Computed values

2H-WSe₂:Fe (P63/mmc, [Fe] = 6.7×10²⁰ cm⁻³, 4.17% of W sites), bulk layered crystal, ordered array of neutral dopants, lattice fixed at undoped r2SCAN+rVV10, site symmetry -6m2, no SOC by r2SCAN on r2SCAN+rVV10 geometries (remark: not checked against measurements; another form is close in energy, and other methods may prefer it) → magnetic moment per dopant 2 μB, magnetic moment on Fe 3.23 μB, magnetic moment on Fe's neighbors 0.33 μB
hydroxylated monoclinic HfO₂(001), with 7.6 bridging OH per nm², reaction O-H* + O-InMe2* → (O)2InMe* + CH4 (later ligand exchange; following O-H* + InMe3 → O-InMe2* + CH4; the grafted In is bonded to two O of the surface), 1.06 nm² surface cell by transition-state theory on RPBE//r2SCAN+rVV10 (remark: r2SCAN+rVV10 missed its lab check on barriers) → log10 of the rate constant of crossing the barrier in s⁻¹ (100 °C) 1.4, log10 of the rate constant of crossing the barrier in s⁻¹ (200 °C) 4.1, log10 of the rate constant of crossing the barrier in s⁻¹ (300 °C) 5.8, log10 of the rate constant of crossing the barrier in s⁻¹ (400 °C) 7.0
a-HfO₂ on a-Al₂O₃, O vacancy with added H (charge -1; 0.3 Å into the amorphous HfO2 from the interface; nearest its centre are H at 0.0 Å, Al at 1.6 Å and Hf at 2.0 Å) in a stack by PBEsol on HSE06 geometries (remark: atoms' shifts narrowly missed their lab check; one small model of the interface; includes a wider rearrangement of the stack) → initial-state O 1s binding-energy shift caused by the defect (mean over 2 atoms 2.7 Å from the defect's centre) -0.10 eV, initial-state O 1s binding-energy shift caused by the defect (one atom 3.0 Å from the defect's centre) 0.11 eV, initial-state O 1s binding-energy shift caused by the defect (one atom 3.1 Å from the defect's centre) -0.24 eV, initial-state O 1s binding-energy shift caused by the defect (one atom 3.2 Å from the defect's centre) -0.23 eV, initial-state Hf 4f binding-energy shift caused by the defect (one atom 3.3 Å from the defect's centre) -0.08 eV, initial-state Al 2p binding-energy shift caused by the defect (one atom 3.3 Å from the defect's centre) -0.18 eV
gaseous MnCp2, name: bis(cyclopentadienyl)manganese by binary-encounter-Bethe (BEB) theory on G0W0 levels//ωB97X-D3(BJ) (remark: not checked against measurements; a ground state's spin is unsure) → total electron-impact ionization cross section at 8 eV 0.275 Å², total electron-impact ionization cross section at 10 eV 1.35 Å², total electron-impact ionization cross section at 12 eV 2.99 Å², total electron-impact ionization cross section at 15 eV 6.21 Å², total electron-impact ionization cross section at 20 eV 12.2 Å², total electron-impact ionization cross section at 30 eV 20.8 Å²
amorphous InGaZnO_x (In/Ga/Zn molar ratio 2/1/3), O atom (bonded to 3 In and 1 Zn at 2.01 to 2.25 Å), quenched sample no. 4, free of defects by r2SCAN with semicore states (remark: such values missed their lab check; a learned potential made the glass) → quadrupole coupling C_Q of ¹⁷O -2.99 MHz
Si(100)-(2×1) passivated with one H per dimer atom (two per dimer), etch step (*Si)2(*SiH)Si(OH) + OH(g) → Si-O-Si, with the radical bridging the two atoms whose bond has parted (OH• breaking the Si-Si back bond), surface unit cell of 1.18 nm² by RPBE//r2SCAN+rVV10 (remark: not checked against measurements; the product isn't quite the equation's) → reaction energy (from the separated reactants to the product, at the best site found) -2.08 eV
H interstitial defect in amorphous In₂O₃, 180-atom supercell, sample 6 by DD-PBE0 + transition-state theory with r2SCAN prefactors (remark: a learned potential made the glass; the activation energy is too high, to judge by measurements) → log10 of the diffusivity's Arrhenius prefactor in cm²/s (charge +1, 100 to 400 °C) -1.7
monoclinic zirconium oxide, strontium–germanium defect pair (Sr_{Zr}–Ge_{Zr}), charge -1, spin 1/2, about C1 symmetry, nucleus: O with 3 Zr at 2.05 to 2.18 Å, 2.72 Å from the atom with the most spin by DD-PBE0 on HSE06 geometries (remark: this charge is never the stable one) → isotropic ¹⁷O hyperfine coupling a -2.48 MHz, axial ¹⁷O hyperfine coupling b (A∥ = a + 2b) -2.65 MHz, net spin on the atom (in its Voronoi cell) 0.014 electrons
the gas-phase dissociative electron attachment e⁻ + La(OH)(OEt)2 → La(OEt)2 + OH⁻ by PBE0-D3(BJ)//ωB97X-D3(BJ) (remark: not checked against measurements) → thermochemical threshold energy at 0 K 3.37 eV
indium zinc oxide (amorphous, 1 In per 3 Zn), O atom (neighbours Zn at 1.95 Å (which has 5 O), Zn at 2.00 Å (4 O), In at 2.11 Å (5 O), In at 2.28 Å (5 O); 3.44 Å from the defect) at an O vacancy holding one H (charge -1; as H on metal; the missing O was bonded to 1 In and 3 Zn; nearest metals Zn at 1.9 Å, Zn at 2.0 Å, Zn at 2.1 Å, In at 2.2 Å and Zn at 3.1 Å) by LAK ΔSCF on r2SCAN geometries (remark: not checked against measurements; a learned potential made the glass; it may ionize in a larger cell; metals trap two of the electrons, and in HSE06 such forms are almost never as stable as charge +1; without the cell's charged background, about 0.2 eV higher per unit of positive charge) → core-level O 1s binding-energy shift (relative to its element's mean in the defect-free film) -0.42 eV
aqueous cleavage of the Al-O bond of Al(OH)2(H2O)-OSi(OH)3 (a cluster model of a silicate of Al) by acetic acid, microsolvated by 3 extra waters, 1 mol/L etchant, metal binds the entering ligand first by ωB97M-V/SMD//B3LYP-D4 (remark: this method missed its lab check; in ωB97M-V/SMD it lies below a neighboring minimum, so is no barrier from that side; includes the metal's uptake of water; the metal may hold too few waters; forms with a further bridge, which can be much lower, were left out) → Gibbs energy of the second transition state relative to the separated reactants (H transfer, 25 °C) -6.8 kJ/mol
short-circuited Pd(111)/wurtzite Zn₀.₆₇Mg₀.₃₃O(0001)/Pd(111) capacitor, 8 cation planes thick, ordered alloy with zigzag chains of the rarer cation, fcc Pd strained to fit the film, abrupt single-domain model, at the interface the polarization points away from by r2SCAN+rVV10 (remark: not checked against measurements) → distance from the film's outermost cations to the electrode's first plane 2.64 Å, buckling of the electrode's first plane 0.18 Å, Bader charge of the nearer half of the electrode 2.06 e/nm², mean Bader charge of the film's outermost O -1.26 e, greatest height of the film's O beyond its outermost cations 0.57 Å
tetragonal tungsten disilicide (WSi₂) in No. 139, H bound to the W vacancy by PBEsol on rescaled r2SCAN geometries (remark: not checked against measurements) → log10 of the vacancies per host atom needed to trap half of the H (100 °C) -9.3, log10 of the vacancies per host atom needed to trap half of the H (400 °C) -5.4, log10 of the vacancies per host atom needed to trap half of the H (800 °C) -3.6
amorphous InGaZnO4 (cooled at 3 K/ps), Ga atom (neighbours O at 1.85, 1.88 and 1.92 Å; H at 1.93 Å; nearest metal Ga at 2.59 Å; 1.86 Å from the defect) with the most spin in its sphere at an O vacancy holding one H (charge 0; as H on metal; the missing O was bonded to 3 Ga; nearest metals Ga at 1.7 Å, Ga at 1.9 Å, Ga at 2.2 Å, Ga at 3.0 Å and Zn at 3.4 Å) by LAK on r2SCAN geometries (remark: a learned potential made the glass; this form is never the stable one in HSE06) → net s spin on the atom (in its PAW sphere) 0.075 electrons, net p spin on the atom (in its PAW sphere) 0.076 electrons, net d spin on the atom (in its PAW sphere) 0.012 electrons
amorphous In-Ga-Zn oxide (In:Ga:Zn = 2:3:1), O atom (bonded to 2 In and 1 Ga; to 1 In and 2 Ga without the defect; 3.99 Å from the defect) at an O vacancy (charge +2; the missing O was bonded to 2 In, 1 Ga and 1 Zn; nearest metals In at 2.1 Å, Ga at 2.2 Å, In at 2.3 Å, Zn at 2.6 Å and In at 3.2 Å) by LAK on r2SCAN geometries (remark: such values missed their lab check; a learned potential made the glass) → quadrupole coupling C_Q of ¹⁷O 5.87 MHz
the gas-phase protolysis Rh(MeCp)(chd) + HCOOH → Rh(HCOO)(chd) + MeCpH, MeCpH: 1-methylcyclopentadiene, chd: 1,3-cyclohexadiene by transition-state theory with Eckart tunneling on PW6B95-D3(BJ)//ωB97X-D3(BJ) (remark: the same calculation in ωB97M-V missed its lab check on rates) → log10 of the rate constant in cm³ molecule⁻¹ s⁻¹ (100 °C, high-pressure limit) -30.9, log10 of the rate constant in cm³ molecule⁻¹ s⁻¹ (200 °C, high-pressure limit) -27.6, log10 of the rate constant in cm³ molecule⁻¹ s⁻¹ (300 °C, high-pressure limit) -25.4, log10 of the rate constant in cm³ molecule⁻¹ s⁻¹ (400 °C, high-pressure limit) -23.8